At the r2SCAN shifted to the HSE06 gap level, NH4PbCl3 [R3] shows an optical absorption edge at 1 μm⁻¹ (direct transitions only) of 3.76 eV, a theoretical energy difference ΔE (absorption onset minus band gap) of 0.25 eV, an optical absorption edge at 10 μm⁻¹ (direct transitions only) of 4.08 eV, a coefficient of direct absorption for 589 nm light of 0.00 per μm and a limiting efficiency of a 0.5-micrometre-thick solar cell based on the direct absorption spectrum of 0.3 %.

At the r2SCAN shifted to the HSE06 gap level, CsPb(HF2)3 [R-3] shows an optical absorption edge at 1 μm⁻¹ (direct transitions only) of 6.84 eV, a theoretical energy difference ΔE (absorption onset minus band gap) of 0.13 eV, an optical absorption edge at 10 μm⁻¹ (direct transitions only) of 6.84 eV, a coefficient of direct absorption for 589 nm light of 0.00 per μm and a limiting efficiency of a 0.5-micrometre-thick solar cell based on the direct absorption spectrum of 0.0 %.

At the r2SCAN shifted to the HSE06 gap level, the bismuth tantalum oxide Bi7Ta3O18 [P1] shows an optical absorption edge at 1 μm⁻¹ (direct transitions only) of 3.99 eV, a theoretical energy difference ΔE (absorption onset minus band gap) of 0.32 eV, an optical absorption edge at 10 μm⁻¹ (direct transitions only) of 4.40 eV, a coefficient of direct absorption for 589 nm light of 0.00 per μm and a limiting efficiency of a 0.5-micrometre-thick solar cell based on the direct absorption spectrum of 0.0 %.

At the r2SCAN shifted to the HSE06 gap level, K2PuSi2O6 [R-3m] shows an optical absorption edge at 1 μm⁻¹ (direct transitions only) of 2.81 eV, a theoretical energy difference ΔE (absorption onset minus band gap) of 0.06 eV, an optical absorption edge at 10 μm⁻¹ (direct transitions only) of 3.33 eV, a coefficient of direct absorption for 589 nm light of 0.00 per μm and a limiting efficiency of a 0.5-micrometre-thick solar cell based on the direct absorption spectrum of 6.7 %.

At the r2SCAN shifted to the HSE06 gap level, Ba2CuUO6 [I4/mmm] shows an optical absorption edge at 1 μm⁻¹ (direct transitions only) of 3.25 eV, a theoretical energy difference ΔE (absorption onset minus band gap) of 0.10 eV, an optical absorption edge at 10 μm⁻¹ (direct transitions only) of 4.15 eV, a coefficient of direct absorption for 589 nm light of 0.00 per μm and a limiting efficiency of a 0.5-micrometre-thick solar cell based on the direct absorption spectrum of 1.9 %.

At the r2SCAN shifted to the HSE06 gap level, copper metaborate CuB2O4 shows an optical absorption edge at 1 μm⁻¹ (direct transitions only) of 3.87 eV, a theoretical energy difference ΔE (absorption onset minus band gap) of 0.12 eV, an optical absorption edge at 10 μm⁻¹ (direct transitions only) of 4.12 eV, a coefficient of direct absorption for 589 nm light of 0.00 per μm and a limiting efficiency of a 0.5-micrometre-thick solar cell based on the direct absorption spectrum of 0.2 %.

At the r2SCAN shifted to the HSE06 gap + SOC level, the potassium lead lanthanum chloride KPb2LaCl8 [Pmmm] shows an optical absorption edge at 1 μm⁻¹ (direct transitions only) of 4.39 eV, a theoretical energy difference ΔE (absorption onset minus band gap) of 0.54 eV, an optical absorption edge at 10 μm⁻¹ (direct transitions only) of 4.53 eV, a coefficient of direct absorption for 589 nm light of 0.00 per μm and a limiting efficiency of a 0.5-micrometre-thick solar cell based on the direct absorption spectrum of 0.0 %.

According to r2SCAN shifted to the HSE06 gap, BaS2O7 [P-1] has an optical absorption edge at 1 μm⁻¹ (direct transitions only) of 8.15 eV, a theoretical energy difference ΔE (absorption onset minus band gap) of 1.12 eV, an optical absorption edge at 10 μm⁻¹ (direct transitions only) of 8.59 eV, a coefficient of direct absorption for 589 nm light of 0.00 per μm and a limiting efficiency of a 0.5-micrometre-thick solar cell based on the direct absorption spectrum of 0.0 %.

According to r2SCAN+rVV10 shifted to the HSE06 gap, the rubidium sulfide RbS2 [I-42d] has an optical absorption edge at 1 μm⁻¹ (direct transitions only) of 3.19 eV, a theoretical energy difference ΔE (absorption onset minus band gap) of 0.18 eV, an optical absorption edge at 10 μm⁻¹ (direct transitions only) of 3.77 eV, a coefficient of direct absorption for 589 nm light of 0.00 per μm and a limiting efficiency of a 0.5-micrometre-thick solar cell based on the direct absorption spectrum of 3.1 %.

At the r2SCAN+rVV10 shifted to the HSE06 gap level, TlSrSCl [R3m] shows an optical absorption edge at 1 μm⁻¹ (direct transitions only) of 3.74 eV, a theoretical energy difference ΔE (absorption onset minus band gap) of 0.20 eV, an optical absorption edge at 10 μm⁻¹ (direct transitions only) of 4.11 eV, a coefficient of direct absorption for 589 nm light of 0.00 per μm and a limiting efficiency of a 0.5-micrometre-thick solar cell based on the direct absorption spectrum of 0.6 %.

At the r2SCAN+U shifted to the HSE06 gap level, the neodymium nickel oxide Nd2NiO4 [Cmce] (remark: 4f levels left out) shows an optical absorption edge at 1 μm⁻¹ (direct transitions only) of 4.35 eV, a theoretical energy difference ΔE (absorption onset minus band gap) of 0.67 eV, an optical absorption edge at 10 μm⁻¹ (direct transitions only) of 5.29 eV, a coefficient of direct absorption for 589 nm light of 0.00 per μm and a limiting efficiency of a 0.5-micrometre-thick solar cell based on the direct absorption spectrum of 0.0 %.

According to r2SCAN shifted to the HSE06 gap, RbLiP2O6 [Fdd2] has an optical absorption edge at 1 μm⁻¹ (direct transitions only) of 8.06 eV, a theoretical energy difference ΔE (absorption onset minus band gap) of 0.86 eV, an optical absorption edge at 10 μm⁻¹ (direct transitions only) of 9.14 eV, a coefficient of direct absorption for 589 nm light of 0.00 per μm and a limiting efficiency of a 0.5-micrometre-thick solar cell based on the direct absorption spectrum of 0.0 %.

At the r2SCAN+rVV10 shifted to the HSE06 gap level, Rb2LiPS4 [Fddd] shows an optical absorption edge at 1 μm⁻¹ (direct transitions only) of 4.12 eV, a theoretical energy difference ΔE (absorption onset minus band gap) of 0.28 eV, an optical absorption edge at 10 μm⁻¹ (direct transitions only) of 5.02 eV, a coefficient of direct absorption for 589 nm light of 0.00 per μm and a limiting efficiency of a 0.5-micrometre-thick solar cell based on the direct absorption spectrum of 0.0 %.

At the r2SCAN shifted to the HSE06 gap level, Na2S2O3 [P2_1/c] shows an optical absorption edge at 1 μm⁻¹ (direct transitions only) of 5.80 eV, a theoretical energy difference ΔE (absorption onset minus band gap) of 0.12 eV, an optical absorption edge at 10 μm⁻¹ (direct transitions only) of 6.15 eV, a coefficient of direct absorption for 589 nm light of 0.00 per μm and a limiting efficiency of a 0.5-micrometre-thick solar cell based on the direct absorption spectrum of 0.0 %.

According to r2SCAN+U shifted to the HSE06 gap, K2Co2(SO4)3 [P2_12_12_1] has an optical absorption edge at 1 μm⁻¹ (direct transitions only) of 5.28 eV, a theoretical energy difference ΔE (absorption onset minus band gap) of 0.57 eV, an optical absorption edge at 10 μm⁻¹ (direct transitions only) of 6.88 eV, a coefficient of direct absorption for 589 nm light of 0.00 per μm and a limiting efficiency of a 0.5-micrometre-thick solar cell based on the direct absorption spectrum of 0.0 %.

At the r2SCAN shifted to the HSE06 gap + SOC level, the lead aluminum oxide PbAl4O7 [Pmn2_1] shows an optical absorption edge at 1 μm⁻¹ (direct transitions only) of 5.27 eV, a theoretical energy difference ΔE (absorption onset minus band gap) of 0.49 eV, an optical absorption edge at 10 μm⁻¹ (direct transitions only) of 5.37 eV, a coefficient of direct absorption for 589 nm light of 0.00 per μm and a limiting efficiency of a 0.5-micrometre-thick solar cell based on the direct absorption spectrum of 0.0 %.

At the r2SCAN shifted to the HSE06 gap level, RbK2GdNb2O8 [P-3m1] shows an optical absorption edge at 1 μm⁻¹ (direct transitions only) of 5.96 eV, a theoretical energy difference ΔE (absorption onset minus band gap) of 0.10 eV, an optical absorption edge at 10 μm⁻¹ (direct transitions only) of 6.32 eV, a coefficient of direct absorption for 589 nm light of 0.00 per μm and a limiting efficiency of a 0.5-micrometre-thick solar cell based on the direct absorption spectrum of 0.0 %.

At the r2SCAN+U shifted to the HSE06 gap level, the chromium fluoride Cr2F7 [Imma] shows an optical absorption edge at 1 μm⁻¹ (direct transitions only) of 3.55 eV, a theoretical energy difference ΔE (absorption onset minus band gap) of 0.52 eV, an optical absorption edge at 10 μm⁻¹ (direct transitions only) of 5.13 eV, a coefficient of direct absorption for 589 nm light of 0.00 per μm and a limiting efficiency of a 0.5-micrometre-thick solar cell based on the direct absorption spectrum of 1.3 %.

According to r2SCAN shifted to the HSE06 gap, Y3CmV4O16 [C222] has an optical absorption edge at 1 μm⁻¹ (direct transitions only) of 4.49 eV, a theoretical energy difference ΔE (absorption onset minus band gap) of 0.35 eV, an optical absorption edge at 10 μm⁻¹ (direct transitions only) of 5.10 eV, a coefficient of direct absorption for 589 nm light of 0.00 per μm and a limiting efficiency of a 0.5-micrometre-thick solar cell based on the direct absorption spectrum of 0.0 %.

According to r2SCAN shifted to the HSE06 gap, the barium yttrium zinc oxide BaY2ZnO5 [Pnma] has an optical absorption edge at 1 μm⁻¹ (direct transitions only) of 5.38 eV, a theoretical energy difference ΔE (absorption onset minus band gap) of 0.67 eV, an optical absorption edge at 10 μm⁻¹ (direct transitions only) of 6.07 eV, a coefficient of direct absorption for 589 nm light of 0.00 per μm and a limiting efficiency of a 0.5-micrometre-thick solar cell based on the direct absorption spectrum of 0.0 %.

At the r2SCAN+U shifted to the HSE06 gap level, the manganese tin fluoride Mn2SnF6 [P-31m] shows an optical absorption edge at 1 μm⁻¹ (direct transitions only) of 4.88 eV, a theoretical energy difference ΔE (absorption onset minus band gap) of 0.44 eV, an optical absorption edge at 10 μm⁻¹ (direct transitions only) of 5.19 eV, a coefficient of direct absorption for 589 nm light of 0.00 per μm and a limiting efficiency of a 0.5-micrometre-thick solar cell based on the direct absorption spectrum of 0.0 %.

According to r2SCAN shifted to the HSE06 gap, SrPu(BO3)2 [R-3] has an optical absorption edge at 1 μm⁻¹ (direct transitions only) of 3.12 eV, a theoretical energy difference ΔE (absorption onset minus band gap) of 0.00 eV, an optical absorption edge at 10 μm⁻¹ (direct transitions only) of 4.63 eV, a coefficient of direct absorption for 589 nm light of 0.00 per μm and a limiting efficiency of a 0.5-micrometre-thick solar cell based on the direct absorption spectrum of 2.3 %.

According to r2SCAN+U shifted to the HSE06 gap, the strontium silver chromium fluoride SrAgCrF6 [P2_1/c] has an optical absorption edge at 1 μm⁻¹ (direct transitions only) of 5.38 eV, a theoretical energy difference ΔE (absorption onset minus band gap) of 0.31 eV, an optical absorption edge at 10 μm⁻¹ (direct transitions only) of 6.52 eV, a coefficient of direct absorption for 589 nm light of 0.00 per μm and a limiting efficiency of a 0.5-micrometre-thick solar cell based on the direct absorption spectrum of 0.0 %.

At the r2SCAN+rVV10 shifted to the HSE06 gap level, CsGeSbBr6 [P312] shows an optical absorption edge at 1 μm⁻¹ (direct transitions only) of 3.63 eV, a theoretical energy difference ΔE (absorption onset minus band gap) of 0.16 eV, an optical absorption edge at 10 μm⁻¹ (direct transitions only) of 3.76 eV, a coefficient of direct absorption for 589 nm light of 0.00 per μm and a limiting efficiency of a 0.5-micrometre-thick solar cell based on the direct absorption spectrum of 0.9 %.